Computed values

With r2SCAN, we obtain for HfZr3GaSi [C2] a mean distance from Zr to its 15 nearest neighbours of 3.231 Å and a mean distance from Hf to its 15 nearest neighbours of 3.229 Å.